Calculated properties

HSE06 run on Ba2ZnHgO4 (barium zinc mercury oxide) [P2/m], superlattice with a 1 + 1 repeat finished: 50th-percentile optical transition energy = 8.677 eV
r2SCAN run on zeta-Nb4C3 finished: crystallographic density Dx = 7.742 g cm⁻³, mean nearest-neighbor separation = 2.203 Å, a = 3.152 Å, c-axis length = 30.49 Å, average distance from Nb to its 3 nearest neighbors = 2.205 Å; vs measured: a = 3.14, c = 30.1 Å (laitakarite type)
LDA+SOC run on TaNbRu2Co2Al2 [P-4m2], superlattice with a 2 + 2 repeat finished: density of states N(E) averaged over approximately EF ± 0.4 eV = 0.741 states/eV per atom, largest local magnetic moment (spin contribution) = 0.674 μB, max. abs. orbital moment on a single atom = 0.021 μB
SevenNet-0 (machine-learned potential) run on CoPb2 [I4/mcm] finished: bulk modulus = 70 GPa
PET-MAD-S 1.6 (machine-learned potential) run on CsRbCu2SSe [Cm], 2 + 2 superlattice finished: polycrystalline shear modulus in the Voigt-Reuss-Hill approximation = 8.90 GPa, E_Hill = 22.65 GPa, Hill-averaged Poisson ratio = 0.272, polycrystalline longitudinal elastic wave velocity vl = 2.745 km/s, transverse sound velocity vt of the polycrystalline aggregate = 1.536 km/s, Debye temperature (elastic) = 157.9 K
r2SCAN run on Li4AgAuSb2 (lithium silver gold antimonide) [P-4m2], superlattice with a 1 + 1 repeat finished: volume per atom = 18 Å³/atom
LDA run on Nb-Cd-Ir compound Nb2Cd3Ir3 [R-3m], superlattice with a 1 + 1 repeat finished: ΔEf = 0.1 eV per atom
mBEEF run on PdTeSe [P3m1], superlattice with a 3 + 3 repeat finished: density of states N(E) averaged over approximately EF ± 0.4 eV = 0.455 states/eV per atom
r²SCAN+rVV10 run on wurtzite MgS [P63mc] finished: calculated VBM–CBM gap = 4.1 eV
HSE06 run on BaSrCu2Si4 (barium strontium copper silicide) [C2/m], superlattice with a 2 + 2 repeat finished: calculated VBM–CBM gap = 0.0 eV
PBEsol run on ordered Fe2In0.5Ga0.5 [P-3m1], superlattice with a 2 + 2 repeat finished: magnetic moment per atom = 1.5 μ_B/atom
PBEsol run on MoPt [Pmma] finished: volume per atom = 15 Å³/atom
vdW-DF2 run on Co2InS2 (cobalt indium sulfide) [I4/mmm] finished: density of states N(E) averaged over approximately EF ± 0.4 eV = 0.757 states/eV per atom, spin polarization near the Fermi level = 16.68 %, largest local magnetic moment (spin contribution) = 0.684 μB
PET-OMAD-S (machine-learned potential) run on Ir2SiGeP2 [Pm], superlattice with a 2 + 2 repeat finished: volume per atom = 15 Å³/atom
PBEsol run on ZnCdGa2O5 (zinc cadmium gallium oxide) [R3m], superlattice with a 2 + 2 repeat finished: volume per atom = 12 Å³/atom
MACE-MPA-0 (machine-learned potential) run on ordered YCd0.5Zn0.5 [Pmma] finished: volume per atom = 25 Å³/atom
WC run on Pb3SnSe2Te2 [Cm] (remark: doubtful: it includes the strain energy of another functional's geometry) finished: ΔEf = -0.4 eV per atom
rev-vdW-DF2 run on ZrTiSe2S2 [P2/m], superlattice with a 2 + 2 repeat finished: volume per atom = 22 Å³/atom
PBEsol run on HfFeIrGa [F-43m] finished: calculated VBM–CBM gap = 0.0 eV
PBEsol run on Gd-Ru-Pd compound GdRuPd [Imma] finished: ΔEf = -0.5 eV per atom
HSE12s run on CuScS2 (copper scandium sulfide) [I-42d] finished: 50th-percentile optical transition energy = 5.875 eV
HSE06 run on ordered Ba0.5Sr0.5C2 [C2/m], superlattice with a 2 + 2 repeat finished: volume per atom = 21 Å³/atom
r2SCAN run on Al2NbVO8 (aluminum niobium vanadium oxide) [F-43m], superlattice with a 1 + 1 repeat (remark: doubtful) finished: average electron effective mass = 6.46 m_0
HSEsol run on FrKAgAuTe2 [P3m1], superlattice with a 1 + 1 repeat finished: calculated VBM–CBM gap = 0.3 eV